Computed values

| Compound | Space group | System | Functional | Remark | Formation energy per atom [eV/atom] |
|---|---|---|---|---|---|
| Al0.938Ti0.062N | P63mc | random alloy | DFT-r2SCAN | - | -1.59 |
| MnCoBi₂O₆ | C2/c, No. 15 | - | r2SCAN+U | - | -1.51 |
| Cu₃Sb₀.₆₂₅As₀.₃₇₅S₄ | I4̄2m, No. 121 | random substitutional alloy | DFT-r2SCAN | - | -0.30 |
| Nb₀.₅Ni₀.₅B | Cmcm, No. 63 | random substitutional alloy | DFT-r2SCAN | The cell didn't keep the structure that is given, since its atoms lie 0.28 Å (rms) from their sites, so its values are those of a distorted form | -0.38 |
| Ce3CI5 | P-1 | - | DFT-r2SCAN | - | -1.47 |
| TlCd2InCl8 | C2/m | - | r2SCAN+rVV10 | - | -1.34 |
| Ru₀.₂₅Ti₀.₇₅ | P6₃/mmc, No. 194 | random substitutional alloy | DFT-r2SCAN | The cell didn't keep the structure that is given, since the atoms of one kind of site moved 0.43 Å together, its atoms lie 0.42 Å (rms) from their sites and it was strained by 11%, so its values are those of a distorted form | -0.28 |
| Pb₀.₇₃₃Zn₀.₂₆₇Te | Fm3̄m, No. 225 | random substitutional alloy | r2SCAN+rVV10 | The cell didn't keep the structure that is given, since its atoms moved up to 1.1 Å from their sites, so its values are those of a distorted form | -0.40 |